First-principles data

Crystal	Symmetry	Case	Functional	Remark	Result
double perovskite La2MgSnO6	-	-	r²SCAN+rVV10	-	volume 13 Å³/atom
KBC7	Pmmm	-	r²SCAN	-	volume 13 Å³/atom
ZrAl2Si	I-4m2	-	r²SCAN	-	density 4.39 g/cm³; energy above competing phases 53 meV/atom; cohesive energy 4.85 eV/atom; states at Fermi level 0.21 per eV per atom
Y12Bi3RhSe8(132)	C2/m	-	RPBE	-	adsorption energy of whole N2 in RPBE -0.50 eV
AlGeSe	R-3m	-	HSE06+D3	-	volume 23 Å³/atom
Mn16CoNi3Bi8	P422	-	r²SCAN	-	energy of formation -0.1 eV/atom
Ca8PbSn3O16(011)	P2/m	on: anion	r²SCAN	-	adsorption energy of H on an anion -0.91 eV
Sr23AgW7TcO48	P-1	-	r²SCANh	-	density 6.08 g/cm³; energy above competing phases 10 meV/atom
BaSr2Ti2O7(001)	I4/mmm	-	r²SCAN	-	ionization energy 4.0 eV
KCuP2S6	I4/mcm	nonmagnetic calculation	r²SCAN	-	volume 28 Å³/atom
Bi5CuMo4O20	C2/c	-	r²SCAN	-	net moment 0.0 μB/atom
LiAlB8	Pmn21	(011) surface	r²SCAN	-	surface energy 2.1 J/m2
Ag8Ru8O27	P1	-	r²SCAN	-	energy of formation -0.7 eV/atom
Nb4W4CuHg	C2/m	(001) surface	r²SCAN	-	work function 4.4 eV
CsNaSiAs2	Cmme	-	r²SCAN+rVV10	-	bulk modulus 19 GPa
Cu2CdSiTeSe3(001)	Cm	-	r²SCAN	may be polar	surface energy 0.7 J/m2
VWGaB2	Pmmn	-	r²SCAN	-	bulk modulus 253 GPa
Sc5Se5S3(001)	P2_1	-	r²SCAN	on (001), O next to Sc, H to S	barrier to splitting adsorbed H2O in r2SCAN 0.74 eV; transition-state energy for splitting H2O in r2SCAN -0.51 eV; energy of H2O's fragments side by side in r2SCAN -1.44 eV
ZrBe2C2	P-3m1	elements: metals	r²SCAN	-	energy of the cheapest swap of two unlike atoms 5.50 eV
Pd4Be3Si	Fd-3m	-	r²SCAN	-	energy of formation -0.5 eV/atom
ordered ZnTe0.5S0.5	I-42d	-	the study of doping limits (r²SCAN+rVV10, against HSE06's band edges)	-	p-type doping limit above the valence-band top -0.43 eV; n-type doping limit below the conduction-band bottom 0.34 eV; higher doping limit 0.34 eV
Mg4Zr4Ta2Mo6In2C9	C2/m	-	r²SCAN	-	bulk modulus 145 GPa
Ca5Si2O8(O2)	P2_1/c	(10-3) surface plane	r²SCAN	-	ionization energy 3.7 eV
Ag2GeTe3	Cc	(110) surface	r²SCAN+rVV10	-	surface energy 0.4 J/m2